SiI$_3$OCH$_3$ on Si-terminated ZrSi$_2$(021) (cell axes c < a < b); rev-vdW-DF2; shortest I–Zr bond length between adsorbate and surface 3.08 angstrom; C–H bond distance in the adsorbate 1.10 angstrom; C–O bond distance in the adsorbate 1.44 angstrom; O–Si bond distance in the adsorbate 1.64 angstrom; largest Si-I bond length inside the adsorbate 2.59 angstrom